C$_{14}$H$_{15}$ClN$_2$O$_2$S [P$\bar{1}$] was studied in r²SCAN+rVV10 shifted to the HSE06 gap, where its photon energy at which the direct absorption coefficient reaches 1 μm⁻¹ equals 3.86 eV, its calculated absorption threshold measured from the band-gap energy equals 0.09 eV, its photon energy at which the direct absorption coefficient reaches 10 μm⁻¹ equals 3.87 eV, its α$_{dir}$(589 nm) equals 0.00 per μm and its photovoltaic efficiency limit of a 0.5 μm film from direct optical transitions equals 0.1 %.
Li$_3$TiF$_8$ [Cmcm] was studied in r²SCAN shifted to the HSE06 gap, where its photon energy at which the direct absorption coefficient reaches 1 μm⁻¹ equals 4.11 eV, its calculated absorption threshold measured from the band-gap energy equals 0.21 eV, its photon energy at which the direct absorption coefficient reaches 10 μm⁻¹ equals 4.72 eV, its α$_{dir}$(589 nm) equals 0.00 per μm and its photovoltaic efficiency limit of a 0.5 μm film from direct optical transitions equals 0.0 %.
Mg$_2$FeI$_6$ [C2/m] was studied in r²SCAN+U+rVV10 shifted to the HSE06 gap, where its photon energy at which the direct absorption coefficient reaches 1 μm⁻¹ equals 3.36 eV, its calculated absorption threshold measured from the band-gap energy equals 0.07 eV, its photon energy at which the direct absorption coefficient reaches 10 μm⁻¹ equals 4.67 eV, its α$_{dir}$(589 nm) equals 0.00 per μm and its photovoltaic efficiency limit of a 0.5 μm film from direct optical transitions equals 1.8 %.
Within r²SCAN shifted to the HSE06 gap, Na$_3$Ba$_2$B$_6$O$_{12}$F [P6$_3$/m] is found to have a photon energy at which the direct absorption coefficient reaches 1 μm⁻¹ of 7.12 eV, a calculated absorption threshold measured from the band-gap energy of 0.67 eV, a photon energy at which the direct absorption coefficient reaches 10 μm⁻¹ of 8.38 eV, an α$_{dir}$(589 nm) of 0.00 per μm and a photovoltaic efficiency limit of a 0.5 μm film from direct optical transitions of 0.0 %.
Y$_4$U$_2$O$_{11}$ [C2] was studied in r²SCAN+U shifted to the HSE06 gap, where its photon energy at which the direct absorption coefficient reaches 1 μm⁻¹ equals 3.17 eV, its calculated absorption threshold measured from the band-gap energy equals 0.12 eV, its photon energy at which the direct absorption coefficient reaches 10 μm⁻¹ equals 4.84 eV, its α$_{dir}$(589 nm) equals 0.00 per μm and its photovoltaic efficiency limit of a 0.5 μm film from direct optical transitions equals 2.9 %.
FrMnInF6 [Imma] was studied in r²SCAN+U shifted to the HSE06 gap, where its photon energy at which the direct absorption coefficient reaches 1 μm⁻¹ equals 4.13 eV, its calculated absorption threshold measured from the band-gap energy equals 0.72 eV, its photon energy at which the direct absorption coefficient reaches 10 μm⁻¹ equals 7.72 eV, its α$_{dir}$(589 nm) equals 0.00 per μm and its photovoltaic efficiency limit of a 0.5 μm film from direct optical transitions equals 0.2 %.
Within r²SCAN shifted to the HSE06 gap, AgZn$_3$GaS$_5$ [P1] is found to have a photon energy at which the direct absorption coefficient reaches 1 μm⁻¹ of 2.94 eV, a calculated absorption threshold measured from the band-gap energy of 0.08 eV, a photon energy at which the direct absorption coefficient reaches 10 μm⁻¹ of 4.15 eV, an α$_{dir}$(589 nm) of 0.00 per μm and a photovoltaic efficiency limit of a 0.5 μm film from direct optical transitions of 5.2 %.
Within r²SCAN shifted to the HSE06 gap, DyWO$_4$Br [P$\bar{1}$] (remark: 4f levels left out) is found to have a photon energy at which the direct absorption coefficient reaches 1 μm⁻¹ of 4.63 eV, a calculated absorption threshold measured from the band-gap energy of 0.93 eV, a photon energy at which the direct absorption coefficient reaches 10 μm⁻¹ of 5.21 eV, an α$_{dir}$(589 nm) of 0.00 per μm and a photovoltaic efficiency limit of a 0.5 μm film from direct optical transitions of 0.0 %.
Within r²SCAN+rVV10 shifted to the HSE06 gap, C29H20CoN2O3P [C2] is found to have a photon energy at which the direct absorption coefficient reaches 1 μm⁻¹ of 4.69 eV, a calculated absorption threshold measured from the band-gap energy of 0.16 eV, a photon energy at which the direct absorption coefficient reaches 10 μm⁻¹ of 5.11 eV, an α$_{dir}$(589 nm) of 0.00 per μm and a photovoltaic efficiency limit of a 0.5 μm film from direct optical transitions of 0.0 %.
C8H24Cl4N2Pb [Cmc21] was studied in r²SCAN shifted to the HSE06 gap+SOC, where its photon energy at which the direct absorption coefficient reaches 1 μm⁻¹ equals 3.05 eV, its calculated absorption threshold measured from the band-gap energy equals 0.01 eV, its photon energy at which the direct absorption coefficient reaches 10 μm⁻¹ equals 4.22 eV, its α$_{dir}$(589 nm) equals 0.00 per μm and its photovoltaic efficiency limit of a 0.5 μm film from direct optical transitions equals 3.8 %.
CsVI$_3$ [P6$_3$/mmc] was studied in r²SCAN+U+rVV10 shifted to the HSE06 gap, where its photon energy at which the direct absorption coefficient reaches 1 μm⁻¹ equals 3.89 eV, its calculated absorption threshold measured from the band-gap energy equals 0.21 eV, its photon energy at which the direct absorption coefficient reaches 10 μm⁻¹ equals 4.73 eV, its α$_{dir}$(589 nm) equals 0.00 per μm and its photovoltaic efficiency limit of a 0.5 μm film from direct optical transitions equals 0.2 %.
Within r²SCAN+rVV10 shifted to the HSE06 gap, K$_3$H$_2$I [P$\bar{3}$m1] is found to have a photon energy at which the direct absorption coefficient reaches 1 μm⁻¹ of 4.64 eV, a calculated absorption threshold measured from the band-gap energy of 0.12 eV, a photon energy at which the direct absorption coefficient reaches 10 μm⁻¹ of 4.73 eV, an α$_{dir}$(589 nm) of 0.00 per μm and a photovoltaic efficiency limit of a 0.5 μm film from direct optical transitions of 0.0 %.